formula, symmetry, case, functional, remark, result
Ir2ZnGa, Fm-3m, -, LDA, -, volume 13.3 A^3/atom
C4H10Br2CuN10, P-1, at 2 GPa, r2SCAN+D3(BJ), doubtful, CBM effective mass 5.23 mₑ